{"formula": "CrRu3Pt2", "sg": "Pm", "xc": "r²SCAN", "average distance d_avg from Ru to the 12 nearest atoms [Å]": 2.685, "average distance d_avg from Pt to the 12 nearest atoms [Å]": 2.700}
{"formula": "CoNiRu₂Cu₃", "sg": "Imm2, #44", "xc": "r²SCAN", "average distance d_avg from Ru to the 12 nearest atoms [Å]": 2.576}
{"formula": "Ir₄Co₂Ru₃", "sg": "Immm, #71", "xc": "GGA-PBEsol", "average distance d_avg from Ru to the 12 nearest atoms [Å]": 2.638}